Computed values

Compound & Case & Theory & Remark & Result \\
\hline
reaction Mo((CH3)3CN)* → Mo(CH3C(CH2)(CH3)N)* + H* on Mo(110) & - & r2SCAN+rVV10//rev-vdW-DF2 & this method puts whole depositions too far uphill; a bond is so stretched that an adsorbate may be little more than its pieces; a ligand is bound by another atom than usual & reaction energy (each species adsorbed separately) -0.27 eV \\
clean Ru(0001) & reaction [CH3S]* + Ru(tmm)(CO)3 → [CH3S]Ru(tmm)(CO)2* + CO (Ru(tmm)(CO)3 = tricarbonyl(trimethylenemethane)ruthenium) at a full inhibitor layer of methanethiol (bound by MeSH → CH3S* + ½ H2; 6.3 per nm²), in-plane cell area 1.57 nm² & optB88-vdW//r2SCAN+rVV10 & not checked against measurements & reaction energy (from the separated reactants to the adsorbed products) 1.33 eV \\